Calculated properties

formula  symmetry  method  remark  result
monoclinic Ag3SnSe2S2  C2  r2SCAN+rVV10  -  rigidity modulus 9.6 GPa; tensile modulus 27.4 GPa; Poisson ratio 0.42; density 5.52 g cm⁻³; modulus of hydrostatic compression 58.1 GPa; A^U 2.0
Mg5Rh4Bi  P4/mmm  r2SCAN  -  imaginary part of the interband dielectric function at 3 eV 7.1; imaginary part of the interband dielectric function at 5 eV 5.6
tetragonal LaSn2Bi  P4/mmm  r2SCAN+rVV10  -  La 5d PDOS per atom integrated over occupied states 2.3; EF-referenced center of mass of the occupied La 5d partial DOS -2.96 eV; La 4f PDOS per atom integrated over occupied states 0.2; EF-referenced center of mass of the occupied La 4f partial DOS -1.15 eV; Sn 5s PDOS per atom integrated over occupied states 1.6; EF-referenced center of mass of the occupied Sn 5s partial DOS -7.01 eV
orthorhombic MgFe6Ga6  Immm  r2SCAN  -  DOS(EF) 0.39 per eV per atom
Nb5Au4Si4  I4/m  r2SCAN  -  resistivity–mean free path product along the worst axis 29.3 ×10⁻¹⁶ Ω m²
rhombohedral Sc2PtZn16  R3m  r2SCAN  -  theoretical VBM–CBM gap 0.0 eV
trigonal NpRh3Zn2  P-3m1  r2SCAN  -  DOS(EF) 0.48 per eV per atom
rhombohedral RbIn(SeO4)2  R-3  r2SCAN shifted to the HSE06 gap  -  photon energy at which the direct absorption coefficient reaches 1 μm⁻¹ 5.64 eV; theoretical absorption onset energy minus bandgap 0.66 eV; photon energy at which the direct absorption coefficient reaches 10 μm⁻¹ 6.24 eV; direct contribution to the absorption coefficient at 589 nm 0.00 per μm; maximum theoretical PV efficiency for a 0.5-micrometer-thick absorber (direct absorption only) 0.0 %
tetragonal Sc2Co2AgZn5  P4/mbm  r2SCAN  -  nearest-neighbour bond length d(Co–Zn) 2.49 angstrom; nearest-neighbour bond length d(Sc–Co) 2.55 angstrom; nearest-neighbour bond length d(Ag–Zn) 2.79 angstrom
orthorhombic NbCrFe  Imma  r2SCAN  -  Fermi-level DOS projected onto Nb 4d orbitals (per eV per Nb atom) 0.82; Fermi-level DOS projected onto Cr 3d orbitals (per eV per Cr atom) 0.86; Fermi-level DOS projected onto Fe 3d orbitals (per eV per Fe atom) 0.72
orthorhombic LaNi5In7  Imm2  r2SCAN  -  average imaginary part of the interband relative permittivity (800–2500 nm) 42
monoclinic Li2NdPmSe4  P2/m  r2SCAN  4f levels left out  E_hull 0.0 meV/atom; density 5.19 g cm⁻³
AgMnO2  Cmcm  r2SCAN+U  -  nearest-neighbour bond length d(Mn–O) 1.93 angstrom; nearest-neighbour bond length d(Ag–O) 2.08 angstrom
orthorhombic Ba2Pd2Ge  Fdd2  r2SCAN  -  colour parameter L* 75; redness (a*) 5; CIELAB yellow-blue coordinate b* 8; chroma in the CIE L*a*b* colour space 9
monoclinic SrInGe  C2/m  r2SCAN  -  volume 27 A^3/atom
Pt2PdGa  Fmmm  r2SCAN  -  Fermi-level DOS projected onto Pt 5d orbitals (per eV per Pt atom) 0.62; Fermi-level DOS projected onto Pd 4d orbitals (per eV per Pd atom) 0.62; Fermi-level DOS projected onto Ga 4s orbitals (per eV per Ga atom) 0.11; Fermi-level DOS projected onto Ga 4p orbitals (per eV per Ga atom) 0.12